AgAu7Al2 (I4/mmm), (105) surface | r²SCAN | vacuum work function 4.71 eV
(110) CaTh<sub>3</sub>N<sub>4</sub> surface (#221) | r²SCAN+rVV10 | vacuum work function 2.43 eV
(100) Co<sub>5</sub>B<sub>16</sub> surface (#51), spin-unpolarized | r²SCAN | vacuum work function 5.37 eV
CaRhBi2 (P4/nmm), (001) surface | r²SCAN | vacuum work function 4.29 eV
(061) Zr<sub>2</sub>CuGeSi<sub>3</sub> surface (#63) | r²SCAN | vacuum work function 4.55 eV
(101) Nb<sub>6</sub>Sn<sub>5</sub> surface (#71) | r²SCAN | vacuum work function 4.08 eV
(21-30) ScMgIn surface (#194) | r²SCAN | vacuum work function 4.01 eV
(221) Cr3Si-type Ti<sub>3</sub>Pt surface | r²SCAN | vacuum work function 3.65 eV
(102) BaYTl<sub>2</sub> surface (#123) | r²SCAN | vacuum work function 3.08 eV
(103) ScFe<sub>2</sub>Si<sub>2</sub> surface (#139) | r²SCAN | vacuum work function 4.14 eV
(130) Ni<sub>4</sub>GeB surface (#15), spin-unpolarized | r²SCAN | vacuum work function 4.68 eV
(010) ZrAsTe surface (#71) | r²SCAN | vacuum work function 5.07 eV